First-principles data

A neutral W vacancy in Al$_3$W [Pmm2] (32 atoms/cell) was studied in mBEEF, where its DOS within ~0.4 eV of E$_F$ equals 0.276 states/eV per atom.
Within DFT-HSE06, ScGe$_2$ (scandium digermanide) [C2/c] is found to have a DOS within ~0.4 eV of E$_F$ of 0.331 states/eV per atom.
Experiment gives FePt3 (phase not stated) an ordered moment of 3.3 μB (for Fe). Within TASK, FePt3 [P4/mmm] is found to have a DOS within ~0.4 eV of E$_F$ of 0.637 states/eV per atom and a maximum site-projected spin moment of 3.705 μ_B.
A neutral Ta vacancy (6-fold site) in Ta3Si2 [P4/mbm] (30-atom cell) was studied in DFT-PBEsol, where its DOS within ~0.4 eV of E$_F$ equals 0.424 states/eV per atom.
Neutral antisite Hf on the Al sublattice in AlHf$_4$C$_2$Te [P-6m2] (32 atoms/cell) was studied in DFT-HSE06, where its DOS within ~0.4 eV of E$_F$ equals 0.294 states/eV per atom.
Within DFT-PBEsol, a neutral Rh vacancy in PdRh$_2$Sb [I4/mmm] (32 atoms/cell) is found to have a DOS within ~0.4 eV of E$_F$ of 0.864 states/eV per atom.
Nb substituting for Al in Heusler TiCo2Al [Fm-3m] (25% Nb) was studied in r2SCAN+rVV10, where its DOS within ~0.4 eV of E$_F$ equals 0.396 states/eV per atom, its DOS spin polarization near E$_F$ equals 87.39 %, its net spin magnetic moment per cell equals 5.979 μ_B and its maximum site-projected spin moment equals 1.107 μ_B.
Pd$_2$NiPtLa$_4$ [Pmm2] was studied in DFT-r2SCAN, where its DOS within ~0.4 eV of E$_F$ equals 0.741 states/eV per atom, its Hill-averaged shear modulus G$_H$ equals 18.39 GPa, its Hill-averaged Young's modulus equals 50.84 GPa, its energy of mixing ΔE$_{mix}$ (reference states: La$_4$PtPd$_3$ and La$_4$PtNi$_3$, both in space group Pmm2) equals 6.900 meV atom⁻¹, its Poisson's ratio ν$_H$ in the Hill approximation equals 0.382 and its longitudinal sound velocity v$_l$ (polycrystalline) equals 3.360 km/s.
Within HISS, La$_3$Sr$_3$Si$_4$ [C2] is found to have a DOS within ~0.4 eV of E$_F$ of 0.454 states/eV per atom.
Within vdW-DF3-opt1, Mo$_{11}$Ti [Cmmm] is found to have a DOS within ~0.4 eV of E$_F$ of 0.593 states/eV per atom.
Ge substituting for Si (13-fold site) in Zr5Si4 [P63/mcm] (1 in 16) was studied in DFT-PBEsol, where its DOS within ~0.4 eV of E$_F$ equals 0.518 states/eV per atom.
Within DFT-r2SCAN, neutral antisite Ag on the Al sublattice (site 4 of 4) in Al$_5$Ga$_2$Ag [C2/m] (32 atoms/cell) is found to have a DOS within ~0.4 eV of E$_F$ of 0.329 states/eV per atom.
Within OFR2, Cr substituting for Ti in corundum-type titanium(III) oxide (25% Cr doping) is found to have a DOS within ~0.4 eV of E$_F$ of 0.510 states/eV per atom, a DOS spin polarization near E$_F$ of 12.15 %, a net spin magnetic moment per cell of 2.185 μ_B and a maximum site-projected spin moment of 2.500 μ_B.
RhMg$_4$Ca [Pmma] was studied in DFT-r2SCAN, where its DOS within ~0.4 eV of E$_F$ equals 0.505 states/eV per atom.
A neutral N vacancy in AuMn$_2$N [R-3m] (28 atoms/cell) was studied in DFT-HSE06, where its DOS within ~0.4 eV of E$_F$ equals 0.289 states/eV per atom, its DOS spin polarization near E$_F$ equals 24.27 %, its net spin magnetic moment per cell equals 57.01 μ_B and its maximum site-projected spin moment equals 3.974 μ_B.
Within DFT-r2SCAN, InPd$_{12}$Sb$_3$ [P4/mmm] is found to have a DOS within ~0.4 eV of E$_F$ of 0.437 states/eV per atom.
A neutral Ag vacancy (site 1 of 3) in Ag$_{12}$Ba [C2/m] (26 atoms/cell) was studied in DFT-HSE06, where its DOS within ~0.4 eV of E$_F$ equals 0.242 states/eV per atom.
Within MS-B86bl, WMoCrC3 [Amm2] is found to have a DOS within ~0.4 eV of E$_F$ of 0.251 states/eV per atom.
Neutral antisite In on the Sb sublattice (site 2 of 2) in ordered InAs$_{0.25}$Sb$_{0.75}$ [P-1] (32 atoms/cell) was studied in DFT-HSE06, where its DOS within ~0.4 eV of E$_F$ equals 0.406 states/eV per atom.
Within DFT-HSE06, a neutral N vacancy (site 2 of 2) in Zr$_5$C$_2$N$_3$ [I4/mmm] (50 atoms/cell) is found to have a DOS within ~0.4 eV of E$_F$ of 0.234 states/eV per atom.
AlMo$_2$SiGe$_2$ [Amm2] was studied in vdW-DF3-opt2, where its DOS within ~0.4 eV of E$_F$ equals 0.408 states/eV per atom.
Neutral antisite Ge on the W sublattice in Ru$_3$WGe$_4$ [R3] (32 atoms/cell) was studied in r2SCAN+SOC, where its DOS within ~0.4 eV of E$_F$ equals 0.506 states/eV per atom.
P substituting for B (6-fold site) in orthorhombic iron tetraboride (6.25% P doping) was studied in DFT (LDA), where its DOS within ~0.4 eV of E$_F$ equals 0.436 states/eV per atom.
Within DFT (LDA), ordered Hf$_{0.25}$Ti$_{0.75}$As$_{0.5}$P$_{0.5}$ [P3m1] is found to have a DOS within ~0.4 eV of E$_F$ of 0.394 states/eV per atom.